First-principles data

When a surface Ru atom (bonded to 9 Ru, and to O of the adsorbate; 1.2 Å below the adsorbate-free surface's top heavy atom) beside intact adsorbed CO2 on Ru(0001)-(2×2) with 0.25 ML of O in hcp sites (areal coverage of 0.99 per square nanometer) is calculated with PBEsol ΔSCF on r2SCAN+rVV10 geometries, the Ru 3d5/2 binding energy (referenced to the Fermi level, calibrated to one measured line) is 279.64 eV and the ΔEB(Ru 3d5/2) relative to the substrate line is -0.35 eV.

We ran PBEsol ΔSCF on r2SCAN+rVV10 geometries on a surface Ru atom (bonded to 6 Al and 4 Ru, and to Cl of the adsorbate; 0.1 Å above the adsorbate-free surface's top heavy atom; one of 3 alike) beside intact adsorbed MoOCl4 on bare RuAl(110) surface (areal coverage of 1.00 per square nanometer) (remark: its lab check passed, but had no case like this; its calibration, in a metal, may not carry over; at best metastable, as a reacted form is lower) and found that its Ru 3d5/2 binding energy (referenced to the Fermi level, calibrated to one measured line) is 278.75 eV.